When orthorhombic Tb2Ru3Si5 [No. 72] is calculated with DFT-r2SCAN, the plasma energy is 1.60 eV, the r.m.s. Fermi speed is 3.43 ×10⁵ m/s, the bulk resistivity × electron mean free path is 70.6 ×10⁻¹⁶ Ω m², the plasma frequency along the direction where it is lowest is 1.06 eV, the Drude plasma energy (maximum over directions) is 2.10 eV and the ρλ along the most favorable axis is 45.6 ×10⁻¹⁶ Ω m². When Mg6PdZn5 [P2/m] is calculated with DFT-r2SCAN, the plasma energy is 6.68 eV, the r.m.s. Fermi speed is 10.4 ×10⁵ m/s, the bulk resistivity × electron mean free path is 12.1 ×10⁻¹⁶ Ω m², the plasma frequency along the direction where it is lowest is 6.01 eV, the Drude plasma energy (maximum over directions) is 7.10 eV and the ρλ along the most favorable axis is 10.9 ×10⁻¹⁶ Ω m². When hexagonal HfNi5 [No. 191] is calculated with DFT-r2SCAN, the plasma energy is 4.27 eV, the r.m.s. Fermi speed is 3.25 ×10⁵ m/s, the bulk resistivity × electron mean free path is 9.83 ×10⁻¹⁶ Ω m², the plasma frequency along the direction where it is lowest is 4.04 eV, the Drude plasma energy (maximum over directions) is 4.69 eV and the ρλ along the most favorable axis is 7.90 ×10⁻¹⁶ Ω m². We ran DFT-r2SCAN on trigonal ScCo3Al2 [No. 164] and found that its plasma energy is 2.83 eV, its r.m.s. Fermi speed is 3.34 ×10⁵ m/s, its bulk resistivity × electron mean free path is 21.9 ×10⁻¹⁶ Ω m², its plasma frequency along the direction where it is lowest is 2.55 eV, its Drude plasma energy (maximum over directions) is 2.96 eV and its ρλ along the most favorable axis is 20.4 ×10⁻¹⁶ Ω m². We ran DFT-r2SCAN on orthorhombic CaYCu10 [No. 47] and found that its plasma energy is 5.51 eV, its r.m.s. Fermi speed is 5.95 ×10⁵ m/s, its bulk resistivity × electron mean free path is 10.9 ×10⁻¹⁶ Ω m², its plasma frequency along the direction where it is lowest is 4.08 eV, its Drude plasma energy (maximum over directions) is 7.16 eV and its ρλ along the most favorable axis is 7.00 ×10⁻¹⁶ Ω m². When hexagonal Sc4InGeN2 [No. 187] is calculated with DFT-r2SCAN, the plasma energy is 3.93 eV, the r.m.s. Fermi speed is 4.69 ×10⁵ m/s, the bulk resistivity × electron mean free path is 15.9 ×10⁻¹⁶ Ω m², the plasma frequency along the direction where it is lowest is 1.18 eV, the Drude plasma energy (maximum over directions) is 4.74 eV and the ρλ along the most favorable axis is 11.1 ×10⁻¹⁶ Ω m². We ran DFT-r2SCAN on Nb12InSb3 [Pmmm] and found that its plasma energy is 2.44 eV, its r.m.s. Fermi speed is 1.96 ×10⁵ m/s, its bulk resistivity × electron mean free path is 19.4 ×10⁻¹⁶ Ω m², its plasma frequency along the direction where it is lowest is 2.29 eV, its Drude plasma energy (maximum over directions) is 2.53 eV and its ρλ along the most favorable axis is 18.2 ×10⁻¹⁶ Ω m². When Mn2Pd5Si [Pbam] is calculated with DFT-r2SCAN, the plasma energy is 2.94 eV, the r.m.s. Fermi speed is 4.69 ×10⁵ m/s, the bulk resistivity × electron mean free path is 29.1 ×10⁻¹⁶ Ω m², the plasma frequency along the direction where it is lowest is 2.72 eV, the Drude plasma energy (maximum over directions) is 3.08 eV and the ρλ along the most favorable axis is 25.5 ×10⁻¹⁶ Ω m². We ran DFT-r2SCAN on tetragonal PdPt6Cu [No. 123] and found that its plasma energy is 5.71 eV, its r.m.s. Fermi speed is 4.30 ×10⁵ m/s, its bulk resistivity × electron mean free path is 7.35 ×10⁻¹⁶ Ω m², its plasma frequency along the direction where it is lowest is 5.29 eV, its Drude plasma energy (maximum over directions) is 5.92 eV and its ρλ along the most favorable axis is 6.97 ×10⁻¹⁶ Ω m². We ran DFT-r2SCAN on rhombohedral Ni3PtAl4 [No. 146] and found that its plasma energy is 2.59 eV, its r.m.s. Fermi speed is 3.71 ×10⁵ m/s, its bulk resistivity × electron mean free path is 29.4 ×10⁻¹⁶ Ω m², its plasma frequency along the direction where it is lowest is 2.56 eV, its Drude plasma energy (maximum over directions) is 2.64 eV and its ρλ along the most favorable axis is 28.7 ×10⁻¹⁶ Ω m². We ran DFT-r2SCAN on monoclinic PtRhO4 [No. 10] and found that its plasma energy is 1.85 eV, its r.m.s. Fermi speed is 1.95 ×10⁵ m/s, its bulk resistivity × electron mean free path is 31.1 ×10⁻¹⁶ Ω m², its plasma frequency along the direction where it is lowest is 1.67 eV, its Drude plasma energy (maximum over directions) is 1.99 eV and its ρλ along the most favorable axis is 28.6 ×10⁻¹⁶ Ω m². When rhombohedral Ca2Mg3Ga [No. 166] is calculated with DFT-r2SCAN, the plasma energy is 4.82 eV, the r.m.s. Fermi speed is 6.09 ×10⁵ m/s, the bulk resistivity × electron mean free path is 14.1 ×10⁻¹⁶ Ω m², the plasma frequency along the direction where it is lowest is 4.45 eV, the Drude plasma energy (maximum over directions) is 5.47 eV and the ρλ along the most favorable axis is 11.8 ×10⁻¹⁶ Ω m². We ran DFT-r2SCAN on MgRhGe2 [Cmcm] and found that its plasma energy is 4.29 eV, its r.m.s. Fermi speed is 5.87 ×10⁵ m/s, its bulk resistivity × electron mean free path is 17.3 ×10⁻¹⁶ Ω m², its plasma frequency along the direction where it is lowest is 3.73 eV, its Drude plasma energy (maximum over directions) is 4.69 eV and its ρλ along the most favorable axis is 14.3 ×10⁻¹⁶ Ω m². When CuZnAl4 [I41/amd] is calculated with DFT-r2SCAN, the plasma energy is 6.47 eV, the r.m.s. Fermi speed is 10.2 ×10⁵ m/s, the bulk resistivity × electron mean free path is 13.2 ×10⁻¹⁶ Ω m², the plasma frequency along the direction where it is lowest is 6.45 eV, the Drude plasma energy (maximum over directions) is 6.48 eV and the ρλ along the most favorable axis is 12.7 ×10⁻¹⁶ Ω m². When tetragonal ScPSe [No. 129] is calculated with DFT-r2SCAN, the plasma energy is 4.53 eV, the r.m.s. Fermi speed is 6.35 ×10⁵ m/s, the bulk resistivity × electron mean free path is 21.6 ×10⁻¹⁶ Ω m², the plasma frequency along the direction where it is lowest is 1.24 eV, the Drude plasma energy (maximum over directions) is 5.48 eV and the ρλ along the most favorable axis is 15.5 ×10⁻¹⁶ Ω m². When tetragonal La2Ni4RhSb3 [No. 115] is calculated with DFT-r2SCAN, the plasma energy is 3.09 eV, the r.m.s. Fermi speed is 2.73 ×10⁵ m/s, the bulk resistivity × electron mean free path is 14.9 ×10⁻¹⁶ Ω m², the plasma frequency along the direction where it is lowest is 2.02 eV, the Drude plasma energy (maximum over directions) is 3.50 eV and the ρλ along the most favorable axis is 11.9 ×10⁻¹⁶ Ω m². We ran DFT-r2SCAN on tetragonal Co2VSi [No. 123] and found that its plasma energy is 3.98 eV, its r.m.s. Fermi speed is 3.80 ×10⁵ m/s, its bulk resistivity × electron mean free path is 13.2 ×10⁻¹⁶ Ω m², its plasma frequency along the direction where it is lowest is 3.59 eV, its Drude plasma energy (maximum over directions) is 4.17 eV and its ρλ along the most favorable axis is 12.2 ×10⁻¹⁶ Ω m². We ran DFT-r2SCAN on orthorhombic Sr3Pd2Ga3 [No. 63] and found that its plasma energy is 3.17 eV, its r.m.s. Fermi speed is 4.52 ×10⁵ m/s, its bulk resistivity × electron mean free path is 24.2 ×10⁻¹⁶ Ω m², its plasma frequency along the direction where it is lowest is 1.60 eV, its Drude plasma energy (maximum over directions) is 4.73 eV and its ρλ along the most favorable axis is 11.1 ×10⁻¹⁶ Ω m². We ran DFT-r2SCAN on trigonal Mg2Pt3Al [No. 164] and found that its plasma energy is 7.52 eV, its r.m.s. Fermi speed is 9.35 ×10⁵ m/s, its bulk resistivity × electron mean free path is 8.41 ×10⁻¹⁶ Ω m², its plasma frequency along the direction where it is lowest is 7.32 eV, its Drude plasma energy (maximum over directions) is 7.62 eV and its ρλ along the most favorable axis is 8.16 ×10⁻¹⁶ Ω m². When rhombohedral SrIrZnGa [No. 160] is calculated with DFT-r2SCAN, the plasma energy is 4.83 eV, the r.m.s. Fermi speed is 6.80 ×10⁵ m/s, the bulk resistivity × electron mean free path is 15.8 ×10⁻¹⁶ Ω m², the plasma frequency along the direction where it is lowest is 2.33 eV, the Drude plasma energy (maximum over directions) is 5.69 eV and the ρλ along the most favorable axis is 12.1 ×10⁻¹⁶ Ω m². When FeAl6 [Cmcm] is calculated with DFT-r2SCAN, the plasma energy is 3.22 eV, the r.m.s. Fermi speed is 4.16 ×10⁵ m/s, the bulk resistivity × electron mean free path is 22.8 ×10⁻¹⁶ Ω m², the plasma frequency along the direction where it is lowest is 1.81 eV, the Drude plasma energy (maximum over directions) is 4.01 eV and the ρλ along the most favorable axis is 16.4 ×10⁻¹⁶ Ω m². When monoclinic Ca8ZnSn2 [No. 12] is calculated with DFT-r2SCAN, the plasma energy is 1.89 eV, the r.m.s. Fermi speed is 3.26 ×10⁵ m/s, the bulk resistivity × electron mean free path is 49.6 ×10⁻¹⁶ Ω m², the plasma frequency along the direction where it is lowest is 1.53 eV, the Drude plasma energy (maximum over directions) is 2.35 eV and the ρλ along the most favorable axis is 35.0 ×10⁻¹⁶ Ω m². We ran DFT-r2SCAN on orthorhombic V2Pd2Pt [No. 65] and found that its plasma energy is 3.78 eV, its r.m.s. Fermi speed is 3.27 ×10⁵ m/s, its bulk resistivity × electron mean free path is 12.4 ×10⁻¹⁶ Ω m², its plasma frequency along the direction where it is lowest is 2.62 eV, its Drude plasma energy (maximum over directions) is 4.32 eV and its ρλ along the most favorable axis is 10.0 ×10⁻¹⁶ Ω m². When LaRhIr2Al4 [R-3m] is calculated with DFT-r2SCAN, the plasma energy is 4.15 eV, the r.m.s. Fermi speed is 5.74 ×10⁵ m/s, the bulk resistivity × electron mean free path is 17.6 ×10⁻¹⁶ Ω m², the plasma frequency along the direction where it is lowest is 2.17 eV, the Drude plasma energy (maximum over directions) is 4.85 eV and the ρλ along the most favorable axis is 13.1 ×10⁻¹⁶ Ω m². When orthorhombic Ti5In2Si2 [No. 64] is calculated with DFT-r2SCAN, the plasma energy is 2.15 eV, the r.m.s. Fermi speed is 2.03 ×10⁵ m/s, the bulk resistivity × electron mean free path is 23.0 ×10⁻¹⁶ Ω m², the plasma frequency along the direction where it is lowest is 1.46 eV, the Drude plasma energy (maximum over directions) is 2.47 eV and the ρλ along the most favorable axis is 18.0 ×10⁻¹⁶ Ω m². When orthorhombic W2RhIr [No. 47] is calculated with DFT-r2SCAN, the plasma energy is 6.93 eV, the r.m.s. Fermi speed is 8.14 ×10⁵ m/s, the bulk resistivity × electron mean free path is 8.74 ×10⁻¹⁶ Ω m², the plasma frequency along the direction where it is lowest is 6.64 eV, the Drude plasma energy (maximum over directions) is 7.18 eV and the ρλ along the most favorable axis is 7.94 ×10⁻¹⁶ Ω m². We ran DFT-r2SCAN on monoclinic ScCuZn11 [No. 12] and found that its plasma energy is 5.54 eV, its r.m.s. Fermi speed is 8.45 ×10⁵ m/s, its bulk resistivity × electron mean free path is 14.2 ×10⁻¹⁶ Ω m², its plasma frequency along the direction where it is lowest is 4.95 eV, its Drude plasma energy (maximum over directions) is 6.46 eV and its ρλ along the most favorable axis is 11.0 ×10⁻¹⁶ Ω m². When Mo2Co3Ga [P63/mmc] is calculated with DFT-r2SCAN, the plasma energy is 3.31 eV, the r.m.s. Fermi speed is 2.60 ×10⁵ m/s, the bulk resistivity × electron mean free path is 12.6 ×10⁻¹⁶ Ω m², the plasma frequency along the direction where it is lowest is 3.00 eV, the Drude plasma energy (maximum over directions) is 3.87 eV and the ρλ along the most favorable axis is 9.20 ×10⁻¹⁶ Ω m². We ran DFT-r2SCAN on BaGa3Sn [I4mm] and found that its plasma energy is 4.78 eV, its r.m.s. Fermi speed is 9.72 ×10⁵ m/s, its bulk resistivity × electron mean free path is 23.0 ×10⁻¹⁶ Ω m², its plasma frequency along the direction where it is lowest is 1.92 eV, its Drude plasma energy (maximum over directions) is 5.70 eV and its ρλ along the most favorable axis is 16.7 ×10⁻¹⁶ Ω m². When tetragonal Pt9AgIn2 [No. 123] is calculated with DFT-r2SCAN, the plasma energy is 4.63 eV, the r.m.s. Fermi speed is 3.58 ×10⁵ m/s, the bulk resistivity × electron mean free path is 9.13 ×10⁻¹⁶ Ω m², the plasma frequency along the direction where it is lowest is 4.25 eV, the Drude plasma energy (maximum over directions) is 4.82 eV and the ρλ along the most favorable axis is 8.58 ×10⁻¹⁶ Ω m². We ran DFT-r2SCAN on hexagonal Mg2Ni3Rh [No. 194] and found that its plasma energy is 3.83 eV, its r.m.s. Fermi speed is 3.94 ×10⁵ m/s, its bulk resistivity × electron mean free path is 15.0 ×10⁻¹⁶ Ω m², its plasma frequency along the direction where it is lowest is 2.53 eV, its Drude plasma energy (maximum over directions) is 4.34 eV and its ρλ along the most favorable axis is 11.6 ×10⁻¹⁶ Ω m². We ran DFT-r2SCAN on trigonal YScCu2Si2 [No. 164] and found that its plasma energy is 3.15 eV, its r.m.s. Fermi speed is 4.40 ×10⁵ m/s, its bulk resistivity × electron mean free path is 24.4 ×10⁻¹⁶ Ω m², its plasma frequency along the direction where it is lowest is 2.19 eV, its Drude plasma energy (maximum over directions) is 3.53 eV and its ρλ along the most favorable axis is 19.9 ×10⁻¹⁶ Ω m².